According to DFT (PBEsol), CsTlHfO3 [Cmcm] has an αK_T (PBEsol, 300 K) of 1.97 MPa/K.
At the DFT (PBEsol) level, BC2CrV2 [Cmcm, #63] shows an αK_T (PBEsol, 300 K) of 5.39 MPa/K.
At the DFT (PBEsol) level, CsO6SbU [Imma, #74] shows an αK_T (PBEsol, 300 K) of 1.29 MPa/K.
At the DFT (PBEsol) level, zircon-type O4PSc shows an αK_T (PBEsol, 300 K) of 2.47 MPa/K.